Simulation summary

HSE06 run on SrBr2 (space group Pbca, No. 61) finished: calculated band-gap energy = 5.72 eV
r²SCAN+rVV10 run on BiCuOS (space group P4/nmm), metal: Al, role: anode finished: V_avg (vs. Al, lower cutoff 0.05 V) = 0.70 V, capacity for aluminum uptake on discharge to 0.05 V = 585 mAh/g, volume change on Al uptake down to 0.05 V = 70 %
Boltzmann equation in the hybrid HSE06 run on Na2Cd3SnO6 (space group Fddd, No. 70), temperature: 300 finished: average κ_L at 300 K (HSE06, BTE) = 1.80 W m-1 K-1, phonon thermal conductivity κ_ph in the direction where it is lowest, from the Boltzmann equation with HSE06 at 300 K = 1.45 W m-1 K-1, HSE06 Boltzmann-transport lattice thermal conductivity anisotropy (highest/lowest direction) at 300 K = 1.43, average phonon linewidth as a percentage of frequency at 300 K from a BTE calculation at the HSE06 level = 4.18 %, ratio of coherences' conductivity κ_C to total lattice thermal conductivity at 300 K (Boltzmann equation, HSE06) = 28.44 %
r2SCAN run on Ca2CrRe2O12 (space group P21), (101) surface, no spin finished: VBM depth below vacuum = 7.46 eV
r2SCAN run on ScSbO4(010) surface (space group P2/c, No. 13) finished: surface energy = 1.32 J/m^2
linear response in PBEsol run on La2YMg2 (space group I4/mmm, No. 139) finished: electron-phonon coupling constant λ = 0.75
Boltzmann equation in r²SCAN run on CaHgO2 (space group R-3m, No. 166), temperature: 300, grain: 20 finished: r2SCAN BTE lattice thermal conductivity at 300 K, averaged over x, y and z = 15.77 W m-1 K-1, lattice contribution to the thermal conductivity along the least conducting axis at 300 K, calculated by solving the BTE with the r²SCAN functional = 13.90 W m-1 K-1, anisotropy factor κ_lat(max)/κ_lat(min) at T = 300 K from the BTE with the r2SCAN meta-GGA = 1.40, mean phonon Γ/ω at 300 K (r2SCAN BTE) = 2.21 %, wave-like tunneling fraction of the lattice thermal conductivity at 300 K from the Boltzmann transport equation with r2SCAN = 1.06 %, direction-averaged κ_L (r2SCAN, 300 K, 20 nm grains) = 5.6 W m-1 K-1
Meep, on r²SCAN+rVV10 with the gap of HSE06 run on SbOCl (space group P21/c, No. 14) finished: wire-grid extinction ratio (ER) at λ = 193 nm = 37.7 dB, wire-grid polarizer transmittance at 193 nm = 26 %